Simulation summary

DFT (r2SCAN) run on CrPd6Te2 [I4mm, no. 107] finished: ΔEf = -0.3 eV atom⁻¹
RPBE run on CaRh2Sn4(100) [Pnma, no. 62] finished: adsorption energy of atomic hydrogen at the GGA-RPBE level = -0.02 eV, adsorption energy of CO calculated with the RPBE functional = -0.991 eV, RPBE adsorption energy of H relative to that of CO = 0.97 eV
DFT (r2SCAN) run on Cu8Ag [I4/mmm, no. 139] finished: net spin moment = 0.0 Bohr magnetons per atom
DFT (r2SCAN) run on B2 YAg(100) finished: surface formation energy = 1.3 J/m2
HSE06+D3 run on In2SbP [P-4m2, no. 115] finished: ΔEf = -0.2 eV atom⁻¹
r²SCAN+rVV10 run on V2AlN [P63/mmc, no. 194] finished: max. atomic moment = 0.69 Bohr magnetons, saturation magnetization = 0.00 T, magnitude of the spin polarisation P at the Fermi energy = 0.00 %, energy advantage of parallel spin alignment over the best alternative arrangement = -11 meV per magnetic atom
r²SCAN+rVV10 run on YTiGe [I4/mmm, no. 139] finished: B0 = 92 GPa
DFT (r2SCAN) run on TiIrGe(101) [Pnma, no. 62] finished: work function = 4.2 eV
DFT (r2SCAN) run on Mo3Si4 [I4/mmm, no. 139], B in an interstitial position finished: binding energy (BE) of one additional B atom = -1.22 eV, V(host + one B atom) − V(host) = 7.5 Å³, change in the cell's net magnetic moment due to a single boron interstitial = 0.00 Bohr magnetons
hybrid DFT (HSE06) run on InNbO3 [R-3] finished: theoretical Eg (direct) = 1.67 eV, theoretical Eg^SOC = 1.10 eV
hybrid DFT (HSE06) run on Hf3SnO8 [P-1, no. 2] finished: theoretical band gap Eg = 5.0 eV
DD-r²SCANH with spin-orbit coupling run on Ba2Hf3O8 [C2/m, no. 12] finished: offset of the lowest direct gap above the band gap computed with DD-r²SCANH = 0.06 eV